Calculated properties

When cubic Ga₅Pr₃O₁₂ (Ia-3d, #230) is calculated with DFT-r2SCAN (remark: 4f moments left out), the net moment is 0.00 μB per atom. We ran r2SCAN+rVV10 on rhombohedral Zn₃TeO₆ (R3, #146) and found that its net moment is 0.00 μB per atom. We ran r2SCAN+rVV10 on MgBr2 (Fd-3m) and found that its net moment is 0.00 μB per atom. We ran DFT-r2SCAN on tetragonal CdCu₂MgSb₂ (P-4m2, #115) and found that its net moment is 0.00 μB per atom. We ran DFT-r2SCAN on rhombohedral RbGeBr₃ (R3m, #160) and found that its net moment is 0.00 μB per atom. When hexagonal Ga₂Yb (P6₃/mmc, #194) is calculated with DFT-r2SCAN, the net moment is 0.00 μB per atom. We ran DFT-r2SCAN on cubic Rh₃YH (Pm-3m, #221) and found that its net moment is 0.00 μB per atom. We ran DFT-PBE on tetragonal Be₂Nb₃ (P4/mbm, #127) and found that its net moment is 0.00 μB per atom.